rhombohedral MoMgN<sub>2</sub> (#160) by r2SCAN meta-GGA → net magnetic moment μ 0.00 μB/atom
orthorhombic TiGe<sub>3</sub> (#51) by r2SCAN meta-GGA → net magnetic moment μ 0.00 μB/atom